Computed values

| Crystal | System | Functional | Remark | Result |
|---|---|---|---|---|
| the reaction Rh(CO)2* → Rh(CO)* + CO* on Rh(100) | - | r2SCAN+rVV10//rev-vdW-DF2 | the same calculation in rev-vdW-DF2 missed its lab check; an earlier saddle may be higher | E<sub>a</sub> from the adsorbed reactant 0.11 eV |
| elementary step RuCl4* → RuCl3* + Cl* on C2H5-covered Ru(0001) with 4.9 preadsorbed C2H5 per nm² | slab area 1.02 × 10⁻¹⁴ cm² per cell | rev-vdW-DF2 | this method missed its lab check on clean surfaces' barriers; the layer rearranges into a higher form than its reference, and a lower one may exist; the layer has a lower arrangement that the search missed; the barrier may be too high, as the path starts above the reactants' lowest state; the search may have missed a lower arrangement of the layer | E<sub>a</sub> from the adsorbed reactant 0.93 eV |
| the reaction Al(acac)(CH3)2* → Al(acac)(CH3)* + CH3* on Al/Ru-terminated RuAl(110) | acac: acetylacetonate | optB88-vdW//rev-vdW-DF2 | the same calculation in rev-vdW-DF2 missed its lab check | E<sub>a</sub> from the adsorbed reactant 0.05 eV; transition-state energy referenced to the vapor-phase reactant -2.23 eV |
| elementary step CCO* + * → CO* + C* on Ir(100) | - | optB88-vdW//rev-vdW-DF2 | the same calculation in rev-vdW-DF2 missed its lab check | E<sub>a</sub> from the adsorbed reactant 0.65 eV |
| Mo(acac)3* -> Mo(CH<sub>3</sub>C(O)CC(CH<sub>3</sub>)O)(acac)2* + H* on Mo(110), Si precoverage 11.4 per nm² | 1.75 nm² cell, acac: acetylacetonate | optB88-vdW//rev-vdW-DF2 | the same calculation in rev-vdW-DF2 missed its lab check on clean surfaces' barriers | E<sub>a</sub> from the adsorbed reactant 0.81 eV; transition-state energy referenced to the vapor-phase reactant -0.97 eV |
| *CH<sub>3</sub>N(CH<sub>3</sub>)CH<sub>2</sub>CH<sub>2</sub>NCH<sub>3</sub> → *CH<sub>3</sub>N(CH<sub>3</sub>)CH<sub>2</sub>CH<sub>2</sub>NCH<sub>2</sub> + *H on NiAl(100) (Al-terminated) | - | rev-vdW-DF2 | this method missed its lab check; the barrier may be too low, as DFT didn't follow the whole path | E<sub>a</sub> from the adsorbed reactant 0.95 eV |